formula, system, method, remark, energy relative to the wurtzite phase [meV per formula unit]
zinc blende Al0.67Sc0.33N with Mg on 8.33% of the cation sites and O on 8.33% of the anion sites, "stress-free, one quasi-random Al28Sc16Mg4N44O4 cell", GGA-PBEsol, not checked against measurements, 113.2
sphalerite-structure Ga₀.₇₅Sc₀.₂₅N:In (2.08 at.% of cations), "relaxed lattice parameters and positions (zero stress), one Ga₃₅Sc₁₂InN₄₈ SQS, no configurational averaging", r²SCAN+rVV10, not checked against measurements, 53.3
rock salt Zn0.67Mg0.33O with Ga on 12.5% of the cation sites and compensating vacancies on 6.25% of the cation sites, "stress-free, one quasi-random Zn23Mg16Ga6O48 cell", r²SCAN, the same calculation in r2SCAN+rVV10 missed its lab check, -6.8
Mg-doped rocksalt ZnO with 50% of the cation sites substituted, "relaxed lattice parameters and positions (zero stress), one Zn₂₄Mg₂₄O₄₈ SQS, no configurational averaging", r²SCAN+rVV10, this method missed its lab check, -54.4
cubic NaCl-structured Ga₀.₇₅Sc₀.₂₅N with anion-site O (6.25% of anion sites) compensated by cation-site vacancies (2.08% of cation sites), "relaxed lattice parameters and positions (zero stress), one Ga₃₅Sc₁₂N₄₅O₃ SQS, no configurational averaging", r²SCAN, the same calculation in r2SCAN+rVV10 missed its lab check, 478.8
rock salt GaN with Ca on 8.33% of the cation sites and Ta on 4.17% of the cation sites, "stress-free, one quasi-random Ga42Ca4Ta2N48 cell", HSE06 on r²SCAN+rVV10 geometries, the same calculation in r2SCAN+rVV10 missed its lab check, 747.3
zinc blende ZnO with Be on 33.3% of the cation sites, "stress-free, one quasi-random Zn32Be16O48 cell", DFT-LDA, not checked against measurements, -3.1
B3-type AlN with cation-site occupancies of 16.7% Mg and 16.7% Si, "relaxed lattice parameters and positions (zero stress), one Al₃₂Mg₈Si₈N₄₈ SQS, no configurational averaging", GGA-PBEsol, not checked against measurements, 22.4
nonpolar layered hexagonal ZnO in which the layers are held flat and magnesium substitutes for 25% of the cations by filling neighboring basal layers in sequence, "Zn₃₆Mg₁₂O₄₈ supercell, zero stress", DFT-LDA, not checked against measurements, 65.5
zinc blende AlN with La on 25% of the cation sites, "stress-free, one quasi-random Al36La12N48 cell", GGA-PBEsol, not checked against measurements, 96.9
Sc-doped rocksalt AlN with 16.7% of the cation sites substituted, "relaxed lattice parameters and positions (zero stress), one Al₄₀Sc₈N₄₈ SQS, no configurational averaging", r²SCAN, the same calculation in r2SCAN+rVV10 missed its lab check, 269.5
zinc blende Ga0.75Sc0.25N with Lu on 12.5% of the cation sites, "stress-free, one quasi-random Ga30Sc12Lu6N48 cell", r²SCAN, not checked against measurements, 72.6
Sr-doped rocksalt Zn₀.₆₇Mg₀.₃₃O with 8.33% of the cation sites substituted, "relaxed lattice parameters and positions (zero stress), one Zn₂₈Mg₁₆Sr₄O₄₈ SQS, no configurational averaging", r²SCAN+rVV10, this method missed its lab check, 36.7
layered hexagonal (held flat) AlN with B on 12.5% of the cation sites, "stress-free, one quasi-random Al42B6N48 cell", r²SCAN+rVV10, not checked against measurements, 291.9
zinc blende AlN with Lu on 8.33% of the cation sites, "stress-free, one quasi-random Al44Lu4N48 cell", GGA-PBEsol, not checked against measurements, 54.8
B3-type GaN with cation-site occupancies of 16.7% Zn and 16.7% Ti, "relaxed lattice parameters and positions (zero stress), one Ga₃₂Zn₈Ti₈N₄₈ SQS, no configurational averaging", r²SCAN+rVV10, not checked against measurements, 0.9